Q: What does optPBE-vdW give for BaPdBi2 (space group No. 63)?
A: The calculated electronic band gap is 0.00 eV.

Task: estimate the WC result for Pt2CoAl3 (space group No. 123).
Answer: electronic DOS in a window of about ±0.2 eV centered on the Fermi energy 0.620 states/eV per atom